First-principles data

r2SCAN with a full core hole predicts that an O atom (neighbours Ga at 1.83 Å (which has 4 O), Zn at 1.92 Å (4 O), Zn at 2.03 Å (4 O), Zn at 2.14 Å (3 O); 2.46 Å from the defect) at an O vacancy (charge 0; the missing O was bonded to 1 Ga and 2 Zn; nearest metals Zn at 1.6 Å, Zn at 1.6 Å, Ga at 2.4 Å, Zn at 2.7 Å and Zn at 2.8 Å) in amorphous oxide of Ga and Zn in the atomic ratio 1:5 (1 eV broadening, energy scale calibrated to ZnO's measured peak) (remark: such values missed their lab check; a learned potential made the glass) has a photon energy at which the O K-edge absorption cross section first reaches 0.25 Mb of 532.36 eV, a center of mass of the O K-edge XAS spectrum between 528 and 548 eV of 538.70 eV, a photon energy of the 1st of 2 absorption maxima at the oxygen K edge of 536.6 eV and an absorption peak position E_peak at the O K edge (peak 2 of 2) of 543.3 eV.
r2SCAN with a full core hole gives an O atom (neighbours Ga at 1.87 Å (which has 4 O), Zn at 2.01 Å (4 O), Zn at 2.06 Å (4 O), Zn at 2.12 Å (5 O)) in amorphous Ga-Zn oxide (Ga:Zn = 1:2) (defect-free, quenched sample 4, 1 eV broadening, energy scale calibrated to ZnO's measured peak) (remark: such values missed their lab check; a learned potential made the glass) a photon energy at which the O K-edge absorption cross section first reaches 0.25 Mb of 532.19 eV, a center of mass of the O K-edge XAS spectrum between 528 and 548 eV of 538.62 eV, a photon energy of the 1st of 3 absorption maxima at the oxygen K edge of 534.2 eV, an absorption peak position E_peak at the O K edge (peak 2 of 3) of 539.6 eV and a hν at O K-edge XAS peak 3 of 3 of 542.0 eV.
LAK with a full core hole on r2SCAN geometries predicts that an O atom (neighbours Ga at 1.85 Å (which has 4 O), Zn at 2.00 Å (3 O), In at 2.05 Å (5 O), Zn at 2.42 Å (6 O); 2.78 Å from the defect) at an O vacancy (charge 0; the missing O was bonded to 1 In and 2 Zn; nearest metals Zn at 1.7 Å, Zn at 1.8 Å, In at 1.8 Å, In at 3.2 Å and Ga at 3.5 Å) in amorphous 3:1:2 indium-gallium-zinc oxide (1 eV broadening, energy scale calibrated to ZnO's measured peak) (remark: such values missed their lab check; a learned potential made the glass) has a photon energy at which the O K-edge absorption cross section first reaches 0.25 Mb of 531.99 eV, a center of mass of the O K-edge XAS spectrum between 528 and 548 eV of 538.54 eV, a photon energy of the 1st of 5 absorption maxima at the oxygen K edge of 533.7 eV, an absorption peak position E_peak at the O K edge (peak 2 of 5) of 535.2 eV, a hν at O K-edge XAS peak 3 of 5 of 538.3 eV and an E_peak (O K-edge XAS, peak 4 of 5) of 541.1 eV.
r2SCAN with a full core hole gives an O atom (neighbours In at 2.12 Å (which has 6 O), In at 2.24 Å (6 O), In at 2.24 Å (6 O), Zn at 2.48 Å (5 O)) in amorphous 5:1:3 indium-gallium-zinc oxide (defect-free, quenched sample 6, 1 eV broadening, energy scale calibrated to ZnO's measured peak) (remark: such values missed their lab check; a learned potential made the glass) a photon energy at which the O K-edge absorption cross section first reaches 0.25 Mb of 531.22 eV, a center of mass of the O K-edge XAS spectrum between 528 and 548 eV of 537.90 eV, a photon energy of the 1st of 4 absorption maxima at the oxygen K edge of 532.9 eV, an absorption peak position E_peak at the O K edge (peak 2 of 4) of 537.0 eV, a hν at O K-edge XAS peak 3 of 4 of 538.9 eV and an E_peak (O K-edge XAS, peak 4 of 4) of 544.0 eV.